With MACE-MPA-0 (machine-learned potential), we obtain for rhombohedral BaVF₆ (No. 166) a wavenumber of the lowest-lying optical phonon at the Brillouin zone centre (negative if imaginary) of 32.89 1/cm.

With SevenNet-l3i5 (machine-learned potential), we obtain for rhombohedral SrIn₂SnO₆ (No. 146) a wavenumber of the lowest-lying optical phonon at the Brillouin zone centre (negative if imaginary) of 108.2 1/cm.

With DFT (r2SCAN), we obtain for trigonal Mg₂Cd₄SeTe₅ (No. 156) a wavenumber of the lowest-lying optical phonon at the Brillouin zone centre (negative if imaginary) of 19.55 1/cm.

Calculations on rhombohedral Y₂VAu₃ (No. 166) with DFT (PBEsol) yield a wavenumber of the lowest-lying optical phonon at the Brillouin zone centre (negative if imaginary) of 20.67 1/cm.

With DFT (r2SCAN), we obtain for Ga3BAs4 (P-4m2) (on the lattice of Ga3BP4) a wavenumber of the lowest-lying optical phonon at the Brillouin zone centre (negative if imaginary) of 53.53 1/cm.

Calculations on rhombohedral HgZn₃STe₃ (No. 160) with PET-OMAD-S+D3(BJ) (machine-learned potential) yield a wavenumber of the lowest-lying optical phonon at the Brillouin zone centre (negative if imaginary) of 15.80 1/cm.

With DFT (PBEsol), we obtain for BeZn2SeTe2 (P3m1) a wavenumber of the lowest-lying optical phonon at the Brillouin zone centre (negative if imaginary) of 40.62 1/cm.

With SevenNet-0 (machine-learned potential), we obtain for tetragonal Zr₂CuZn (No. 123) (cell parameters taken from Zr₂AuZn) a wavenumber of the lowest-lying optical phonon at the Brillouin zone centre (negative if imaginary) of 60.82 1/cm.

With DFT (r2SCAN), we obtain for orthorhombic ZrV₃C₄ (No. 25) (cell parameters taken from TiV₃C₄) a wavenumber of the lowest-lying optical phonon at the Brillouin zone centre (negative if imaginary) of 107.4 1/cm.

Calculations on cubic CdRuPdIn (No. 216) (cell parameters taken from MgRuPdIn) with DFT (r2SCAN) yield a wavenumber of the lowest-lying optical phonon at the Brillouin zone centre (negative if imaginary) of 161.7 1/cm.

With DFT (PBEsol), we obtain for monoclinic MgCd₂BeS₄ (No. 6) a wavenumber of the lowest-lying optical phonon at the Brillouin zone centre (negative if imaginary) of 38.44 1/cm, a relative permittivity εr (electronic contribution, averaged over directions) of 5.462 and a direction-averaged n(0) of 2.337.

With DFT (r2SCAN), we obtain for monoclinic Na₂Sc₂S₃Te (No. 5) (cell parameters taken from Na₂Al₂S₃Te) a wavenumber of the lowest-lying optical phonon at the Brillouin zone centre (negative if imaginary) of 62.95 1/cm, a relative permittivity εr (electronic contribution, averaged over directions) of 4.809 and a direction-averaged n(0) of 2.193.